DFT results

## Ba₂AuCu (space group Amm2, No. 38)
PET-MAD-S 1.6 (machine-learned potential) results
volume: 32 Å³/atom

## KAcSeTe (space group R3m, No. 160)
BEEF-vdW results
volume: 39 Å³/atom